DFT results

cubic CoSi₂ (space group Fm3̄m, no. 225) by r2SCAN => mean net atomic charge of Co from Bader (QTAIM) analysis -1.23 e, mean net atomic charge of Si from Bader (QTAIM) analysis 0.62 e